cubic BAs (F-43m), Ga on B's site
functional: HSE06
nearest-neighbour Ga–As distance, charge state 0: 2.28 Å
magnitude of the Ga displacement from its lattice site for defect charge 0: 0.02 Å